Simulation summary

According to r2SCAN meta-GGA, CaCo2Ge2 (I4/mmm) has a ρ of 6.32 g cm⁻³, a cohesive energy of the solid of 4.26 eV per atom and a Fermi-level density of states of 0.33 per eV per atom.